{"compound": "tetragonal intermetallic Rh5HgSn6", "space_group": "P4/mmm", "method": "DFT (r2SCAN)", "average volume per atom [Å³/atom]": 18.8}
{"compound": "orthorhombic cobalt germanide (Co9Ge)", "space_group": "Cmmm", "method": "DFT (r2SCAN)", "maximum local magnetic moment [μB]": 1.97, "μ0M [T]": 1.66, "magnitude of the spin polarization at the Fermi level [%]": 50, "lowest energy among non-FM spin configurations, referenced to FM [meV per magnetic atom]": 91}
{"compound": "triclinic intermetallic Mn2Co11Pt7", "space_group": "P-1", "method": "DFT (r2SCAN)", "bulk modulus [GPa]": 203}
{"compound": "rhombohedral copper molybdenum oxide (Cu2MoO4)", "space_group": "R-3", "method": "r²SCAN+U", "density [g/cc]": 4.77, "ΔE vs. competing phases [meV atom⁻¹]": 85}
{"compound": "tetragonal samarium platinum germanide (SmPt2Ge2)", "space_group": "P4/nmm", "method": "DFT (r2SCAN)", "remark": "4f moments left out", "net magnetization [μB/atom]": 0.00}
{"compound": "tetragonal intermetallic Ti4Hg2Zn3", "space_group": "I4/mmm", "method": "DFT (r2SCAN)", "E_f [eV atom⁻¹]": -0.17}
{"compound": "orthorhombic intermetallic Zr6AgAu2", "space_group": "Fmmm", "system": "(133) surface plane", "method": "DFT-PBEsol", "E_surf [J/m2]": 1.64}
{"compound": "half-Heusler FeNbSb", "method": "DFT (r2SCAN)", "shear modulus of elasticity [GPa]": 89, "Young's modulus (Y) [GPa]": 229}
{"compound": "trigonal BiLa3O4S2", "space_group": "P3m1", "method": "r²SCAN+rVV10", "density [g/cc]": 6.47, "atomisation energy per atom [eV atom⁻¹]": 6.14}
{"compound": "monoclinic copper titanium nitride (CuTi27N21)", "space_group": "Cm", "method": "DFT (r2SCAN)", "density [g/cc]": 5.25, "atomisation energy per atom [eV atom⁻¹]": 6.41, "electronic DOS g(EF) [per eV per atom]": 0.476}
{"compound": "orthorhombic UGeTe4", "space_group": "Cmc21", "method": "HSE06+D3", "theoretical energy gap [eV]": 1.15}
{"compound": "triclinic copper titanium oxide (Cu2Ti5O11)", "space_group": "P-1", "method": "r²SCANh", "E_f [eV atom⁻¹]": -2.84}
{"compound": "MgCdS2", "space_group": "I-42d", "method": "DFT (r2SCAN)", "density [g/cc]": 3.48, "ΔE vs. competing phases [meV atom⁻¹]": 16, "atomisation energy per atom [eV atom⁻¹]": 3.40}
{"compound": "orthorhombic magnesium zinc beryllium telluride (MgZn2BeTe4)", "space_group": "Pmn21", "method": "hybrid DFT (HSE06)", "theoretical energy gap [eV]": 2.71}
{"compound": "orthorhombic titanium germanide (Ti3Ge)", "space_group": "Cmcm", "method": "DFT (r2SCAN)", "E_f [eV atom⁻¹]": -0.45}
{"compound": "tetragonal ordered In0.2Ga0.8N", "space_group": "I-4", "method": "DFT (r2SCAN)", "E_f [eV atom⁻¹]": -0.51}
{"compound": "monoclinic intermetallic Ta3Co2Au3", "space_group": "P2/m", "method": "DFT (r2SCAN)", "bulk modulus [GPa]": 189}
{"compound": "cubic Ag", "space_group": "P4132", "method": "r²SCAN+rVV10", "shear modulus of elasticity [GPa]": 23, "Young's modulus (Y) [GPa]": 65, "observed": "Ag (fcc, Fm-3m): shear modulus = 30.3 GPa, Young's modulus = 82.7 GPa"}
{"compound": "hexagonal B10O9N4", "space_group": "P-6", "method": "DD-RSH-CAM", "theoretical difference between the lowest direct and fundamental band gaps (E_dir − Eg) in DD-RSH-CAM [eV]": 0.00}
{"compound": "tetragonal cesium copper oxide (CsCu6O8)", "space_group": "P42/nmc", "method": "DFT (r2SCAN)", "E_f [eV atom⁻¹]": -0.71}
{"compound": "rhombohedral lithium zinc molybdenum oxide (Li2ZnMo2O8)", "space_group": "R3", "method": "DFT (r2SCAN)", "net magnetization [μB/atom]": 0.00}
{"compound": "alpha-SrSiO3", "method": "r²SCAN+rVV10", "density [g/cc]": 3.69, "ΔE vs. competing phases [meV atom⁻¹]": -45, "atomisation energy per atom [eV atom⁻¹]": 6.37, "observed": "density = 3.65 g/cm³ (monoclinic)"}
{"compound": "triclinic Cd3Hg7AgGdTe4Se8", "space_group": "P1", "system": "(010) surface plane", "method": "r²SCAN+rVV10", "E_surf [J/m2]": 0.29}
{"compound": "monoclinic Rb2TeO4", "space_group": "C2/m", "method": "hybrid DFT (HSE06)", "theoretical energy gap [eV]": 4.60}